DFT results

We ran r2SCAN meta-GGA on an O vacancy with added N near the interface of amorphous HfO2 on amorphous In3GaZn2O8 (6.4 Å into the amorphous In3GaZn2O8 from interface 1) (remark: one site in one model; includes a wider rearrangement of the stack; not checked against measurements) and found that its E_b(N) at constant q = +1 (vs. free N atom, E_b > 0 means bound) is 2.86 eV.